r²SCAN+rVV10 gives trigonal KCrTe$_2$ (P$\bar{3}$m1) a theoretical bandgap of 0.62 eV.

DFT-PBE predicts that tetragonal LiTlS$_2$ (I$\bar{4}$2d) has a theoretical bandgap of 1.21 eV.

r²SCANh gives trigonal Mg$_2$SnP$_2$Te (P3) a theoretical bandgap of 1.39 eV.

DFT-HSE06 gives KTlTe2 (I-4) a theoretical bandgap of 0.46 eV.

DFT-HSE06 gives rhombohedral AlSiTe (R$\bar{3}$m) a theoretical bandgap of 1.50 eV.

DFT-HSE06 gives monoclinic Ac$_3$SnS$_3$ (C2) a theoretical bandgap of 0.60 eV.

DFT-HSE06 predicts that Ba4Ca5P6 (P31m) has a theoretical bandgap of 2.08 eV.

r²SCAN+rVV10 predicts that LuO(OH) (Pmn21) has a theoretical bandgap of 4.90 eV.

r²SCAN+U predicts that tetragonal sodium ferrite (P4$_1$2$_1$2) has a theoretical bandgap of 3.53 eV.

DFT-r2SCAN gives orthorhombic Rb$_3$SrTlSn$_3$ (Cmc2$_1$) a theoretical bandgap of 0.75 eV.

DFT-r2SCAN predicts that orthorhombic TiTcS$_2$Br$_2$ (Imm2) has a theoretical bandgap of 0.65 eV.

DFT-r2SCAN gives trigonal Mg$_2$Ni$_3$Ga (P$\bar{3}$m1) (no spin) a theoretical bandgap of 0.00 eV.